{"formula": "(2×1)-reconstructed Si(100) surface with each dimer atom capped by one H", "case": "Si atom (in C3H9Si; bonded to 3 C, and to Si of the surface) of the adsorbed product of the step Si-H* + SiMe3(NMe2) → Si-SiMe3* + HNMe2, coverage = 0.85/nm2", "xc": "r2SCAN ΔSCF on r2SCAN+rVV10 geometries", "remark": "its lab check passed, but had no case like this; the product may have lower forms", "Si 2p3/2 core ionization energy (relative to the vacuum level of the surface with no adsorbate, calibrated using one experimental peak) [eV]": 104.50, "Si 2p3/2 binding energy shift relative to the substrate peak [eV]": 0.65, "Si 2p3/2 CLS in the initial-state approximation, relative to the substrate peak [eV]": -0.40, "final-state term of ΔEB(Si 2p3/2) relative to the substrate peak [eV]": 1.05}
{"formula": "(101) face of alpha-cristobalite SiO2 carrying 4.9 hydroxyls per square nanometre as single silanols", "case": "surface Si atom (bonded to 3 O, and to S of the adsorbate; 1.2 Å below the adsorbate-free surface's top heavy atom) beside adsorbed atomic S, coverage = 0.61/nm2", "xc": "HSE06 ΔSCF on r2SCAN+rVV10 geometries", "remark": "its lab check passed, but had no case like this; at best metastable, as a reacted form is lower; a bond of the surface opens", "Si 2p3/2 core ionization energy (relative to the vacuum level of the surface with no adsorbate, calibrated using one experimental peak) [eV]": 108.27, "Si 2p3/2 binding energy shift relative to the substrate peak [eV]": -0.42}